[r2SCAN] Zr4CuN2 in I4/mmm, neutral N vacancy: M_tot(with vacancy) − M_tot(pristine) = 0.00 μB
[r2SCAN] Ag2Sr in Imma, neutral Sr vacancy (VSr): M_tot(with vacancy) − M_tot(pristine) = 0.00 μB